First-principles data

At the r²SCAN level, BaBiS2F (100) [P4/nmm, No. 129] (thickness t = 6.3 Å) shows an electron affinity χ of 4.00 eV.

According to r2SCAN+SOC, TaWSSe3 [P-6m2, No. 187] has an electronic density of states near the Fermi level (within about 0.4 eV) of 0.360 states/eV per atom.

At the PBEsol+DMFT level, Au3VSe4 [P-43m, No. 215] shows a largest paramagnetic-state d-shell local moment at long times of 0.119 Bohr magnetons and a maximum equal-time d-shell moment of 1.795 Bohr magnetons.

According to r2SCAN+rVV10, NaAg3ZrSe3S [R3m, No. 160] has an electron effective mass of 0.30 m₀.

According to AM05, the point defect Cs_K in KAuS3 [C2/c, No. 15] (1 of 6 replaced) has a calculated widest gap in the density of states around E_F of 1.810 eV and a calculated HOMO-LUMO energy gap ΔE_HL of 1.810 eV.

At the PBEsol+SOC level, SmNbO4 [C2/c] shows a max. atomic spin moment m_s of 4.908 Bohr magnetons and a highest atom-resolved orbital moment m_L in absolute value of 2.086 Bohr magnetons.

At the PBEsol level, the point defect Hg_In in Mg2InBi [Pmmn, No. 59] (1 of 8 replaced) shows an electronic density of states near the Fermi level (within about 0.4 eV) of 0.446 states/eV per atom.

At the r2SCAN+rVV10 level, Ga substituting for Al in MnIr3Al2 [P-3m1] (1 in 12) shows a substitution energy E_sub of 1.04 eV.

At the PBEsol level, a (010)-cut slab of MgSiPAs (thickness ≈ 8 Å, indexed as {110} in the underlying tetragonal cell, Bi substituted for the outermost As) shows an electron affinity χ of 4.08 eV.

At the r²SCAN level, a (100)-cut slab of Rb2AuCuTe2 (~8 Å thick, indexed on the ordered crystal's axes, outermost Rb replaced by K) shows a spectral absorptance of the suspended film at a wavelength of 193 nm of 7.655 %.

According to mBEEF, the point defect Sc_Mg in MgPt3O6 [Cmmm, No. 65] (1 of 4 replaced) (remark: doubtful: it includes the strain energy of another functional's geometry) has a substitution energy E_sub of -1.72 eV.

At the r²SCAN level, Y3Ge2 (101) [P4/mbm, No. 127] (thickness t = 3.7 Å) shows a work function Φ of 3.05 eV.

At the HSE06 level, RuOs3P2O10 [C2/m] shows an electronic density of states near the Fermi level (within about 0.4 eV) of 0.052 states/eV per atom.

At the PET-MAD-S 1.6 (machine-learned potential) level, the point defect As_N (site 3 of 5) in InGa5N5Sb [P3m1, No. 156] (1 of 15 replaced) shows a substitution energy E_sub of 1.05 eV.

According to r2SCAN+D3(BJ), Zr2TiSnTe8 [P2/m, No. 10] has a V/N of 30.7 Å³ per atom.

At the r²SCAN level, KAuH3 [I4/mmm, No. 139] shows an a-axis lattice constant of 5.813 Å and a lattice constant c of 8.478 Å.

According to r2SCAN+D3(BJ), the point defect P_O (site 2 of 4) in BiIO4 [Pca21, No. 29] (1 of 16 replaced) has a calculated widest gap in the density of states around E_F of 0.936 eV and a calculated HOMO-LUMO energy gap ΔE_HL of 0.471 eV. As measured, undoped BiIO4 (Pca21) has an optical gap of 3.17 eV (powder, indirect, hydrothermal 72 h, 52 nm crystallites, diffuse reflectance Tauc plot).

At the HSE12s level, Al substituting for Ga in HfZr2Ga2 [P4/mbm] (1 in 12) shows an electronic density of states near the Fermi level (within about 0.4 eV) of 0.869 states/eV per atom.

At the PET-OMat-S (machine-learned potential) level, Ni3Cu2Al5 [Cmmm, No. 65] shows a B_0 of 141 GPa.

At the LDA level, the neutral point defect V_Ga (site 3 of 4) in Ga8PAs7 [Cmm2, No. 35] (32-atom supercell, referenced to the pure elements) (remark: doubtful: it includes the strain energy of another functional's geometry) shows a formation energy E_f of 3.64 eV.

At the TM level, CsKTaBr4I2 [I-4m2, No. 119] shows a formation energy of -1.38 eV atom⁻¹.

At the r²SCAN level, Pb4SeTeS2 [Cmmm, No. 65] shows a modulus of rigidity (Hill average) of 29.11 GPa, an E_Hill of 73.41 GPa, a ν (Hill average) of 0.261, a polycrystalline longitudinal sound velocity of 3.413 km s⁻¹, a S-wave velocity of the polycrystalline material of 1.941 km s⁻¹ and a Θ_D (elastic) of 207.8 K.

According to AM05, NbWAl6 (010) [C2/m, No. 12] (thickness t = 7.7 Å) has a work function Φ of 4.15 eV.

At the r²SCAN level, PdSnF6 [R-3, No. 148] shows an electronic density of states near the Fermi level (within about 0.4 eV) of 0.612 states/eV per atom.

According to HSEsol, UAs (110) [Pm-3m, No. 221] (thickness t = 9.8 Å) (remark: doubtful: the result may have an error that comes from the set-up or the analysis) has a max. atomic spin moment m_s of 2.454 Bohr magnetons.

According to rev-vdW-DF2, Sn3S5Se [Cm, No. 8] (remark: doubtful) has an electron effective mass of 0.37 m₀.

At the r²SCAN level, the point defect Ir_Sr (4-fold site) in SrHfO3 [Cmcm, No. 63] (1 of 8 replaced) (remark: doubtful: two programs disagree under PBEsol) shows a max. atomic spin moment m_s of 2.059 Bohr magnetons.

At the PBEsol level, RuPt2Au (11-20) [R-3m, No. 166] (thickness t = 4.1 Å) shows a surface energy per unit area of 2.24 J/m^2.

According to PBEsol+DMFT, the point defect Ta_Mo (site 1 of 2) in TiMo2VS8 [P3m1, No. 156] (1 of 6 replaced) has a largest paramagnetic-state d-shell local moment at long times of 0.520 Bohr magnetons and a maximum equal-time d-shell moment of 1.821 Bohr magnetons.

According to r2SCAN+D3(BJ), Sc2BiSbSe6 [Cm, No. 8] has a crystal density of 5.743 g/cm^3, a mean nearest-neighbour (NN) spacing of 2.710 Å, an a-axis lattice constant of 19.22 Å, a b-axis lattice constant of 3.956 Å, a lattice constant c of 6.853 Å and an angle between the a and c axes of the conventional cell of 96.86 degrees.

According to vdW-DF2, Ir2S3 (010) [Pbcn, No. 60] (thickness t = 9.0 Å) has an electron affinity χ of 5.27 eV.

According to HSE06, AgCuIn2Bi2 (110) [F222, No. 22] (thickness t = 7.2 Å) has a work function Φ of 4.19 eV.